First-principles data

NiAs-type AlAs(11-20) (P63/mmc, #194), 5.6 Å film | PBEsol | E_surf: 0.94 J/m2
MoC(110) (F-43m, #216), 8.2 Å film | PET-OMat-S (machine-learned potential) | E_surf: 1.59 J/m2
TaWSi4(010) (Cmmm, #65), 12.0 Å film | r2SCAN | E_surf: 2.30 J/m2
AuAg(10-10) (R-3m, #166), 5.1 Å film | MACE-MPA-0 (machine-learned potential) | E_surf: 0.76 J/m2
wurtzite GaSb (P63mc), (10-10) surface, 3.8 Å film | MACE-MPA-0+D3(BJ) (machine-learned potential) | E_surf: 0.55 J/m2
HfO2 (P42/nmc), (100) surface, 10.8 Å film | MACE-MPA-0 (machine-learned potential) | E_surf: 1.01 J/m2
ordered In0.4Ga0.4Al0.2As(010) (Cm, #8), 8.2 Å film | SCAN (remark: doubtful: it includes the strain energy of another functional's geometry) | E_surf: 0.64 J/m2
ordered PtGe0.5Si0.5(100) (Pmn21, #31), 3.6 Å film | PBE (remark: doubtful: it includes the strain energy of another functional's geometry) | E_surf: 0.88 J/m2
β-Zn2V2O7(110), 5.0 Å film | PBEsol | E_surf: 0.43 J/m2
NiCuAl(010) (Cm, #8), 6.8 Å film | AM05 (remark: doubtful: it includes the strain energy of another functional's geometry) | E_surf: 2.26 J/m2
B2 AlPd(110) (Pm-3m, #221), 10.8 Å film | PBE (remark: doubtful: it includes the strain energy of another functional's geometry) | E_surf: 1.13 J/m2
ordered Cd0.5Zn0.5Te(100) (Pmn21, #31), 4.5 Å film | BLYP+D3(BJ) (remark: doubtful: it includes the strain energy of another functional's geometry) | E_surf: 0.50 J/m2
alpha-V2O5(010) (Pmmn, #59), 11.6 Å film | PBEsol | E_surf: 0.69 J/m2
GaP (R-3m), (0001) surface, 6.4 Å film | PET-OMAD-S (machine-learned potential) | E_surf: 0.98 J/m2; vs measured: GaP (F-43m): surface energy 2 J/m² (single crystal, (111) face, indentation bend fracture)
KSbO3(11-20) (R-3, #148), 8.1 Å film | PBEsol | E_surf: 0.71 J/m2
cassiterite (SnO2), (110) surface plane, 10.2 Å film | SevenNet-l3i5 (machine-learned potential) | E_surf: 1.05 J/m2
PdAuSn8(010) (C222, #21), 17.4 Å film | PET-OMAD-S (machine-learned potential) | E_surf: 0.40 J/m2
ordered Ge0.5Si0.5O2(100) (P-421m, #113), 4.4 Å film | PBE | E_surf: 0.21 J/m2
Ga3PAsSb(11-20) (P3m1, #156), 4.1 Å film | PBE+D3(BJ) (remark: doubtful: it includes the strain energy of another functional's geometry) | E_surf: 0.65 J/m2
C11b FeAl2(110), 6.3 Å film | LDA (remark: doubtful: it includes the strain energy of another functional's geometry) | E_surf: 2.20 J/m2
ordered Ga0.5In0.5As0.5Sb0.5(11-20) (R3m, #160), 4.4 Å film | PBE | E_surf: 0.26 J/m2
δ′-Ti2N (I41/amd), (100) surface, 8.2 Å film | r2SCAN | E_surf: 2.01 J/m2
Fe2CoNi(010) (Cm, #8), 3.8 Å film | LDA (remark: doubtful: it includes the strain energy of another functional's geometry) | E_surf: 3.18 J/m2
ordered WGe0.5Si1.5(010) (Amm2, #38), 9.1 Å film | PET-OMAD-S (machine-learned potential) | E_surf: 2.07 J/m2
YSc4N5(100) (C2/m, #12), 18.6 Å film | PBEsol | E_surf: 3.07 J/m2
NaNbSe2(11-20) (P63/mmc, #194), 3.5 Å film | PBEsol | E_surf: 0.91 J/m2
TiSb2(101) (I4/mcm, #140), 6.5 Å film | LDA (remark: doubtful: it includes the strain energy of another functional's geometry) | E_surf: 1.17 J/m2
ordered GaAs0.5Sb0.5(11-20) (P3m1, #156), 8.3 Å film | r2SCAN | E_surf: 0.47 J/m2
Ta4InTe4Se4 (F-43m), (001) surface, 5.6 Å film | PBE | E_surf: 0.28 J/m2
α-quartz SiO2 (P3221), (0001) surface, 7.4 Å film | LAK (remark: doubtful: it includes the strain energy of another functional's geometry) | E_surf: 2.52 J/m2; vs measured: SiO2 (quartz, P3121): mean surface energy 0.78 J/m² (powder)
alpha-Zr(11-20), 4.8 Å film | EAM (force field) | E_surf: 1.67 J/m2; vs measured: Zr (α (hcp), P63/mmc): mean surface energy 1.9 J/m²
Al2B2As3Sb (Cm), (010) surface, 3.7 Å film | PBEsol | E_surf: 0.59 J/m2